Computed values

[r²SCAN] TiGeO4 [Cmmm], N substituting for O (next to 2 Ge and 1 Ti), 12.5% N: net spin moment of the cell = 1 μB
[r²SCAN+rVV10] ordered W₀.₅Mo₀.₅O₃ [Pm], V_O× defect (site 6 of 6), 32-atom cell (remark: doubtful): net spin moment of the cell = 0.222 μB, largest spin moment on one atom = 0.022 μB
[LAK] rock-salt lead selenide, Bi_Pb defect, 12.5% Bi (remark: doubtful): net spin moment of the cell = 0.312 μB, largest spin moment on one atom = 0.167 μB
[GGA-PBEsol] Zr₃Si₃N₈ [R3], V_Zr× defect, 28-atom cell: net spin moment of the cell = 1.98 μB, largest spin moment on one atom = 0.386 μB
[GGA-PBE] t-zirconium dioxide, N_O defect, 12.5% N: net spin moment of the cell = 1 μB, largest spin moment on one atom = 0.513 μB
[GGA-PBE] GeBiSbTe4, neutral Ge vacancy in a sheet, 28-atom cell (remark: doubtful): net spin moment of the cell = 0.159 μB, largest spin moment on one atom = 0.025 μB
[PBEsol+U] ZnWO4 [F-43m], V substituting for W, 25% V: net spin moment of the cell = 1 μB, largest spin moment on one atom = 0.216 μB
[GGA-PBE] Mg₂AlNbO₆ [R3], Cu_Mg defect (site 2 of 2), 1 in 8: net spin moment of the cell = 1 μB, largest spin moment on one atom = 0.603 μB